{"formula": "AlInMnSe₄", "sg": "I4̄", "xc": "r2SCAN+rVV10", "theoretical energy band gap [eV]": 1.84}